Simulation summary

Formula & Symmetry & Case & Theory & Remark & Result \\
\hline
trigonal Al$_2$N$_6$Ti$_5$V$_3$ & P3m1 & Mn-for-vanadium substitution (Mn$_{V}$) (site 1 of 3), Mn doping level: 11.1% & DFT (r2SCAN) & doubtful & spin polarisation in the vicinity of the Fermi level 6.60 %; total spin moment m$_s$ of the cell 5.312 Bohr magnetons; maximum site-projected spin moment 3.728 Bohr magnetons \\
trigonal AlMn$_2$O$_6$ & P$\bar{3}$1m & - & hybrid DFT (HSE06) & - & spin polarisation in the vicinity of the Fermi level 100 %; maximum site-projected spin moment 2.693 Bohr magnetons \\
cubic perovskite BaFeO$_3$ & - & - & DFT (r2SCAN) & doubtful & spin polarisation in the vicinity of the Fermi level 36.33 % \\
cubic CuF$_6$Fr$_2$ & Fm$\bar{3}$m & - & rVV10+U & - & spin polarisation in the vicinity of the Fermi level 33.39 %; maximum site-projected spin moment 0.725 Bohr magnetons \\